First-principles data

We ran HSE06+SOC on Ba3Ta2S8 (P2/m) and found that its equilibrium electron-hole pair density of the undoped crystal at 900 K is 1.8e+16 cm⁻³.